DFT results

trigonal Hf4CN3 (space group P-3m1, trigonal) by DFT-LDA → density of states within about 0.2 eV of the Fermi level 0.242 states/eV per atom
Ta2RuRh (space group Fm-3m) by SCAN → density of states within about 0.2 eV of the Fermi level 1.345 states/eV per atom, mean Fermi velocity 3.424 10⁵ m/s
tetragonal AuPt2Hf (space group P4/mmm, tetragonal), in the unit cell of HfPt2Ni by LAK → density of states within about 0.2 eV of the Fermi level 0.861 states/eV per atom, mean Fermi velocity 2.427 10⁵ m/s
tetragonal Pd2ScSi2 (space group I4/mmm, tetragonal) by vdW-DF-C09 → density of states within about 0.2 eV of the Fermi level 0.555 states/eV per atom
gold (Au) by HISS → density of states within about 0.2 eV of the Fermi level 0.222 states/eV per atom, mean Fermi velocity 17.28 10⁵ m/s
hexagonal Hf2GeN (space group P63/mmc, hexagonal), (0001)-plane biaxial strain: -2.4% by rev-vdW-DF2 → density of states within about 0.2 eV of the Fermi level 0.333 states/eV per atom, energy relative to the unstrained cell 11.29 meV/atom, mean in-plane stress, positive in tension -5.364 GPa
tetragonal GaLa3 (space group I4/mmm, tetragonal) by DFT (PBEsol) → density of states within about 0.2 eV of the Fermi level 1.213 states/eV per atom, mean Fermi velocity 4.016 10⁵ m/s, Drude plasma energy (mean over directions) 4.692 eV, Drude plasma energy (in the basal plane) 4.848 eV, resistivity times mean free path, ρλ (mean over directions) 10.17 10⁻¹⁶ Ω m², resistivity times mean free path, ρλ (in the basal plane) 9.453 10⁻¹⁶ Ω m²
LaGaSi2 (space group P-3m1) by HSE06 hybrid DFT → density of states within about 0.2 eV of the Fermi level 0.334 states/eV per atom
monoclinic ReMn2CrTa2 (space group C2/m, monoclinic) by r2SCAN meta-GGA (remark: doubtful) → density of states within about 0.2 eV of the Fermi level 0.775 states/eV per atom, spin polarisation near the Fermi level 27.57 %, largest spin moment on one atom 2.536 μB
orthorhombic Al5Mo3 (space group Cmmm, orthorhombic) by r2SCAN meta-GGA → density of states within about 0.2 eV of the Fermi level 0.612 states/eV per atom
cubic CoIrZrMg (space group F-43m, cubic) by HSE06 hybrid DFT → density of states within about 0.2 eV of the Fermi level 0.091 states/eV per atom
orthorhombic ordered W0.5Mo0.5Ru (space group Cmmm, orthorhombic) by HSE06 hybrid DFT → density of states within about 0.2 eV of the Fermi level 0.833 states/eV per atom, mean Fermi velocity 5.678 10⁵ m/s
tetragonal Au4Si (space group I-42m, tetragonal), -4.5% uniaxial strain parallel to [110] by SG4 → density of states within about 0.2 eV of the Fermi level 0.130 states/eV per atom, uniaxial stress, positive in tension -3.491 GPa
hexagonal InZr4C2Se (space group P-6m2, hexagonal) by r2SCAN meta-GGA → density of states within about 0.2 eV of the Fermi level 0.199 states/eV per atom
LaNiAl3 (space group I-4m2), on the lattice of LaNiGa3 by HSE06 hybrid DFT → density of states within about 0.2 eV of the Fermi level 0.390 states/eV per atom
cubic InAg2Ca (space group Fm-3m, cubic) by DFT-LDA → density of states within about 0.2 eV of the Fermi level 0.426 states/eV per atom
orthorhombic ruthenium diboride (RuB2) (space group Pmmn, orthorhombic), shear strain of +2.25% between the [001] and [100] directions by MS2 → density of states within about 0.2 eV of the Fermi level 0.183 states/eV per atom
tetragonal SnCu3 (space group I4/mmm, tetragonal) by TM → density of states within about 0.2 eV of the Fermi level 0.229 states/eV per atom, mean Fermi velocity 9.878 10⁵ m/s
VRhSb (space group F-43m), at 7.5 GPa by r2SCAN+SOC → density of states within about 0.2 eV of the Fermi level 0.681 states/eV per atom, largest spin moment on one atom 1.221 μB, largest orbital moment on one atom, in size 0.019 μB
orthorhombic CuRu5W2 (space group Amm2, orthorhombic) by HSE06 hybrid DFT → density of states within about 0.2 eV of the Fermi level 0.532 states/eV per atom
monoclinic AlGa2NAs2 (space group Cm, monoclinic) by SOGGA11 → density of states within about 0.2 eV of the Fermi level 0.047 states/eV per atom
TiSiSb (space group P4/nmm) by DFT (PBEsol) → density of states within about 0.2 eV of the Fermi level 0.448 states/eV per atom, shear modulus (Hill average) 99.17 GPa, Young's modulus (Hill average) 233.7 GPa, elastic constant C11 224.1 GPa, elastic constant C12 81.08 GPa, elastic constant C13 62.22 GPa
trigonal V3TiC2 (space group P3m1, trigonal), in the unit cell of TiTa3C2 by mBEEF → density of states within about 0.2 eV of the Fermi level 0.620 states/eV per atom, spin polarisation near the Fermi level -22.98 %, largest spin moment on one atom 1.000 μB
InTe (space group Fm-3m), -3% uniaxial strain along [111] by HISS → density of states within about 0.2 eV of the Fermi level 0.428 states/eV per atom, mean Fermi velocity 10.31 10⁵ m/s, energy relative to the unstrained cell 3.329 meV/atom, uniaxial stress, positive in tension -0.832 GPa
alpha-VSr2O4 (space group I4/mmm, tetragonal) by TM → density of states within about 0.2 eV of the Fermi level 0.332 states/eV per atom, spin polarisation near the Fermi level 88.10 %, largest spin moment on one atom 0.910 μB
LiO8 (space group C2), -2.4% biaxial strain in the (001) plane by OFR2 → density of states within about 0.2 eV of the Fermi level 0.252 states/eV per atom
MgLa2TlN (space group P4/mmm) by HSE06 hybrid DFT → density of states within about 0.2 eV of the Fermi level 0.200 states/eV per atom, shear modulus (Hill average) 47.43 GPa, Young's modulus (Hill average) 117.0 GPa, elastic constant C11 146.9 GPa, elastic constant C12 29.26 GPa, elastic constant C13 53.86 GPa
trigonal Mo3HfC2N2 (space group P-3m1, trigonal) by HSE06 hybrid DFT → density of states within about 0.2 eV of the Fermi level 0.149 states/eV per atom
tetragonal MnV2 (space group I4/mmm, tetragonal), (110)-plane biaxial strain: -1% by HSE06 hybrid DFT → density of states within about 0.2 eV of the Fermi level 0.367 states/eV per atom, mean Fermi velocity 5.852 10⁵ m/s, energy relative to the unstrained cell 3.224 meV/atom, mean in-plane stress, positive in tension -4.349 GPa
CoPt3Al4 (space group R3), at 1.5 GPa by HSE06 hybrid DFT → density of states within about 0.2 eV of the Fermi level 0.432 states/eV per atom
trigonal Pt2TiSe4Te2 (space group P-3m1, trigonal), -2% uniaxial strain parallel to [11-20] by v2-sregTM → density of states within about 0.2 eV of the Fermi level 0.363 states/eV per atom, spin polarisation near the Fermi level 40.38 %, largest spin moment on one atom 0.197 μB
cubic IrTi2Mg (space group Fm-3m, cubic) by DFT (PBEsol) → density of states within about 0.2 eV of the Fermi level 1.034 states/eV per atom, mean Fermi velocity 2.067 10⁵ m/s, shear modulus (Hill average) 43.45 GPa, Young's modulus (Hill average) 119.3 GPa, elastic constant C11 198.5 GPa, elastic constant C12 135.6 GPa